{"formula": "ZrGeSi2O8", "sg": "Imm2", "xc": "GGA-PBE", "m_e* [m_e]": 0.35}
{"formula": "YAlN2", "sg": "C2/m", "xc": "GGA-PBE", "m_e* [m_e]": 0.32}
{"formula": "Eu2AgCuAs2", "sg": "P-6m2", "xc": "SCAN", "remark": "doubtful", "DOS within ~0.2 eV of E_F [states/eV per atom]": 0.545, "spin polarization near the Fermi level [%]": 99.58}
{"formula": "Ti6AlSiC4", "sg": "P-6m2", "case": "+2% biaxial strain in the (0001) plane", "xc": "PET-OMAD-S (machine-learned potential)", "volume [Å³/atom]": 12}